DFT results

Formula	Symmetry	System	Functional	Remark	¹¹⁵In isotropic hyperfine constant [MHz]	Axial hyperfine parameter b for indium-115 (with A∥ = a + 2b) [MHz]
bixbyite In2O3	Ia-3	indium-site zirconium neighboring indium-site magnesium, charge +1, spin 1/2, on the In site with 6 O at a mean 2.18 Å and the In site with 6 O at a mean 2.19 Å, about C1 symmetry, nucleus: In with 6 O at 2.12 to 2.32 Å, 4.82 Å from the atom with the most spin	r²SCAN on HSE06 geometries	the isotropic part lacks core polarization	-79.7	1.99